Within PBEsol+DMFT, neutral antisite Cu on the Ru sublattice in orthorhombic RuCuO4 [Pnc2] (24-atom supercell) is found to have a max. long-lived d moment (PM state) of 0.295 μB and a maximum short-time (τ = 0) d-shell moment of 1.756 μB.
Within DFT (r2SCAN), P incorporated on the As sublattice (next to 6 Fe and 3 Mn) in hexagonal MnFeAs [P-62m] (1 out of 9) is found to have an energy of substitution of -1.28 eV.
Within DFT (LDA), hexagonal Zr6RhAl2 [P-62m] is found to have a DOS within ~0.4 eV of EF of 1.052 states/eV per atom.
Within mBEEF, Ag4Al3 [I4mm] is found to have a DOS within ~0.4 eV of EF of 0.318 states/eV per atom.